Computed values

MACE-MPA-0+D3(BJ) (machine-learned potential) gives In substituting for Hg (site 1 of 2) in HgZnS2 in P3m1 (1 in 8) a substitution energy E_sub of -1.1 eV.
PET-OMat-S (machine-learned potential) gives a substitutional Br impurity at the Se site (site 3 of 3) in trigonal TiSSe in No. 156 (1 out of 12) (remark: doubtful: it includes the strain energy of another functional's geometry) a substitution energy E_sub of -0.6 eV.
PET-OMAD-S (machine-learned potential) predicts that a substitutional Zn impurity at the In site in Zr2InN MAX phase (1 out of 8) has a substitution energy E_sub of 0.6 eV.
DFT (LDA) predicts that a substitutional Ge impurity at the Sb site (site 1 of 5) in monoclinic Ga2Al3Sb5 in No. 8 (1 out of 15) (remark: doubtful) has a substitution energy E_sub of 0.5 eV.
DFT-r2SCAN gives a substitutional S impurity at the Sb site (site 1 of 2) in trigonal Ga3AsSb2 in No. 156 (biaxially strained by +3% in the (0001) plane ({111} in cubic notation), substituted fraction 1/8) (remark: doubtful: it includes the strain energy of another functional's geometry) a substitution energy E_sub of 0.1 eV.
optB88-vdW gives Al substituting for Ga (site 2 of 2) in InGa2N3 in P63mc (1 in 12) (remark: doubtful: it includes the strain energy of another functional's geometry) a substitution energy E_sub of -2.1 eV.
DFT-PBEsol predicts that a substitutional O impurity at the N site (next to 3 Sn and 1 Zn) in rhombohedral zinc tin nitride in No. 160 (1 out of 14) has a substitution energy E_sub of -1.7 eV.
DFT (LDA) predicts that a substitutional Bi impurity at the S site in 3R-tantalum carbosulfide in No. 166 (1 out of 14) (remark: doubtful: it includes the strain energy of another functional's geometry) has a substitution energy E_sub of 2.1 eV.
PET-MAD-S 1.6 (machine-learned potential) predicts that Br substituting for Te in a sheet of HfSiTe (under +0.5% of biaxial strain in its plane, 1 in 8) has a substitution energy E_sub of -0.6 eV.
MACE-MPA-0 (machine-learned potential) predicts that a substitutional Sn impurity at the Mo site in hexagonal VMoN2 in No. 187 (1 out of 8) has a substitution energy E_sub of 4.2 eV.
DFT-PBE gives a substitutional Ta impurity at the W site in trigonal WMoSe3Te in No. 156 (1 out of 4) (remark: doubtful: it includes the strain energy of another functional's geometry) a substitution energy E_sub of -0.7 eV.
DFT-PBE gives a substitutional Bi impurity at the Zr site in orthorhombic strontium zirconium oxide in No. 74 (1 out of 6) a substitution energy E_sub of 8.1 eV.
AM05 gives a substitutional Ru impurity at the Co site in cubic TiNbCo4 in No. 216 (1 out of 16) (remark: doubtful: it includes the strain energy of another functional's geometry) a substitution energy E_sub of 0.3 eV.
MACE-MPA-0+D3(BJ) (machine-learned potential) gives a substitutional C impurity at the N site (site 1 of 8) in monoclinic Si5GeN8 in No. 6 (1 out of 16) a substitution energy E_sub of 2.9 eV.
MACE-MPA-0 (machine-learned potential) gives a substitutional Ge impurity at the N site (site 2 of 5) in trigonal Ga6N5P in No. 156 (1 out of 15) a substitution energy E_sub of 4.0 eV.
DFT-PBEsol predicts that Ge substituting for Ta in Ta2O5 in Cmmm (under +0.8% of biaxial strain in the (001) plane, 1 in 12) has a substitution energy E_sub of 6.4 eV.
DFT-PBEsol gives Ba substituting for La in rock-salt LaP in Fm-3m (1 in 16) a substitution energy E_sub of 2.1 eV.
PET-OMat-S+D3(BJ) (machine-learned potential) gives a substitutional Ge impurity at the In site in rhombohedral ScZnInO4 in No. 160 (1 out of 4) a substitution energy E_sub of 1.3 eV.
DFT-PBEsol gives Co substituting for Cu in lautite (CuAsS) in Pnma (1 in 8) (remark: doubtful: it includes the strain energy of another functional's geometry) a substitution energy E_sub of 0.4 eV.
DFT-r2SCAN gives a substitutional Pd impurity at the Pt site in trigonal Pt2Al3 in No. 164 (1 out of 12) (remark: doubtful: it includes the strain energy of another functional's geometry) a substitution energy E_sub of 0.7 eV.
MACE-MPA-0 (machine-learned potential) gives a substitutional P impurity at the N site (site 4 of 6) in trigonal In2GaAl3N6 in No. 156 (1 out of 18) a substitution energy E_sub of 2.3 eV.
PET-OMAD-S (machine-learned potential) predicts that a substitutional Bi impurity at the Sn site in rhombohedral CdSnSb2 in No. 160 (1 out of 7) has a substitution energy E_sub of 0.5 eV.
MACE-MPA-0 (machine-learned potential) gives Sb substituting for Ge in Sn2GeSiO8 in P2 (1 in 4) a substitution energy E_sub of 1.3 eV.
DFT-PBEsol gives a substitutional P impurity at the S site (site 1 of 5) in monoclinic zinc(II) sulfide in No. 8 (1 out of 15) a substitution energy E_sub of 2.4 eV.